First-principles data

r2SCAN on r2SCAN+rVV10 geometries gives a surface Hf atom (bonded to 6 O; 1.7 Å below the adsorbate-free surface's top heavy atom) beside intact adsorbed Cl2 on aminated m-HfO2(001) with 3.8 bridging NH2/nm² and 3.8 bridging OH/nm² (coverage 0.95 per nm²) (remark: the surface is metastable, as it has a lower form; at best metastable, as a reacted form is lower; a bond of the surface opens) a ground-state QTAIM charge of Hf of 2.61 e and a Bader charge on Hf in the core-hole state, including the charge of the hole of 2.75 e.